monoclinic (P21/c) HfO2 with La on 6.25% of the cation sites and compensating vacancies on 1.56% of the O sites, clamped to the polar phase's (001) plane at +3% biaxial strain, in its own lowest orientation, one quasi-random Hf30La2O63 cell; r²SCAN+rVV10; mean in-plane stress (positive if tensile) 3.3 GPa
polar orthorhombic (Pca21) ZrO₂ with Ce on 12.5% of the cation sites, (111) epitaxial film, +2% biaxial strain, alloy modeled by one Zr₂₈Ce₄O₆₄ SQS; r²SCAN+rVV10; mean in-plane stress (positive if tensile) 5.9 GPa